BaGa₂Se₄ in I422, at 300 kelvin | r²SCAN+rVV10 | cubic force at classical thermal amplitudes (% of harmonic): 19 | percent 4-phonon contribution to τ⁻¹ of heat-carrying phonons: 9 | percentage of κ_lat carried by phonon coherences: 3
Sr2MgSb2 in Cmc21 | r²SCAN and r²SCAN+rVV10 (remark: signs depend on the cell's orientation) | electronic EO coefficient r23^el: 0.74 pm/V | electronic EO coefficient r42^el: 0.73 pm/V | electronic EO coefficient r51^el: -0.53 pm/V | electronic EO coefficient r33^el: 0.96 pm/V | electronic EO coefficient r13^el: -0.51 pm/V
HgIn₄P₄S in R3m | r²SCAN+rVV10 (remark: without LO-TO splitting) | maximum zone-center phonon frequency (no LO-TO splitting): 341 cm-1
Bi₂IO₄Sm in P4/mmm, conduction electrons | DFT-HSE06 | largest ratio of power factor to scattering time at 300 K: 2.3 ×10¹⁰ W/(m K² s) | largest ratio of power factor to scattering time at 600 K: 6.3 ×10¹⁰ W/(m K² s) | largest ratio of power factor to scattering time at 900 K: 11 ×10¹⁰ W/(m K² s)
CCaFKO₃ in P6̄m2 | DFT-r2SCAN | upper limit of the phonon spectrum: 1557 cm-1 | highest zone-centre LO frequency: 1557 cm-1 | average phonon frequency ⟨ω⟩: 431 cm-1 | Debye temperature from the mean lattice vibrational frequency: 827 K | largest phonon band gap: 369 cm-1 | vibrational zero-point energy: 80.2 meV/atom
BiLiO₂ in P4/nmm | r²SCAN+rVV10 (remark: has imaginary modes; without LO-TO splitting) | maximum zone-center phonon frequency (no LO-TO splitting): 697 cm-1
CoF₆MnNi in P4₂nm | r²SCAN+U | mean atomic volume: 12 Å3/atom
AgO₈ScW₂ in C2/c | DFT-r2SCAN | root-mean-square displacement of Ag along one axis at 298 K: 0.103 Å | root-mean-square displacement of Sc along one axis at 298 K: 0.079 Å | root-mean-square displacement of W along one axis at 298 K: 0.071 Å | root-mean-square displacement of O along one axis at 298 K: 0.091 Å
H₆O₆Sr₂Zn in P2₁/c, p-type conduction | HSE06+SOC | thermopower S with 1e+18 carriers/cm³ at 900 K: 785 uV/K | thermopower S with 1e+19 carriers/cm³ at 900 K: 587 uV/K | thermopower S with 1e+20 carriers/cm³ at 900 K: 388 uV/K | thermopower S with 1e+21 carriers/cm³ at 900 K: 188 uV/K
AgC₂O₆Sc in C2/c, conduction electrons | r²SCAN+SOC | thermopower S with 1e+18 carriers/cm³ at 300 K: -641 uV/K | thermopower S with 1e+19 carriers/cm³ at 300 K: -444 uV/K | thermopower S with 1e+20 carriers/cm³ at 300 K: -258 uV/K | thermopower S with 1e+21 carriers/cm³ at 300 K: -110 uV/K
Ca₃O₁₀SeTe₂ in P2₁ | DFT-r2SCAN | frequency of the strongest IR mode: 713 cm-1 | maximum IR mode intensity: 1238 km/mol | sum of infrared (IR) band intensities: 8801 km/mol | highest polar LO phonon frequency: 903 cm-1
rock-salt AgCl | DFT-r2SCAN | root-mean-square displacement of Ag along one axis at 298 K: 0.180 Å | root-mean-square displacement of Cl along one axis at 298 K: 0.174 Å
As₃PRu₂ in Pm | DFT-r2SCAN | second-order elastic constant C44: 83.5 GPa | second-order elastic constant C55: 154 GPa | second-order elastic constant C66: 156 GPa | second-order elastic constant C15: -2.6 GPa | second-order elastic constant C25: -1.5 GPa | second-order elastic constant C35: -5.7 GPa
As₃Ga₄P in P4̄3m | DFT-r2SCAN | orientation-averaged linear expansion coefficient α(300 K): 6.3 ×10⁻⁶ K⁻¹ | mean CLTE, 300 K to 1000 K: 6.9 ×10⁻⁶ K⁻¹ | mean linear CTE at 300 K (full QHA): 6.4 ×10⁻⁶ K⁻¹ | thermodynamic Gruneisen parameter (300 K): 0.82 | thermal pressure coefficient γV at 300 K: 1.4 MPa/K | relative volume increase due to zero-point motion: 0.40 % of volume
AgBO₄Zn₂ in I4̄2m | r²SCAN+SOC (remark: The undoped crystal's own electrons and holes change the coefficient by 10 μV/K or more up to 10¹⁹ per cm³ at 900 K, and the second set's often at heavier doping and lower temperature too. Those values hang on the gap, and on giving electrons and holes the same relaxation time. r2SCAN usually makes a gap too narrow. HSE06 gives these bands a gap of 2.09 eV) | undoped electrical conductivity over relaxation time at 600 K: 0.0013 ×10¹⁸ per Ω m s | undoped electrical conductivity over relaxation time at 900 K: 0.045 ×10¹⁸ per Ω m s
Br₅InSn₂ in I4/mcm | r²SCAN+rVV10 | mean atomic volume: 30 Å3/atom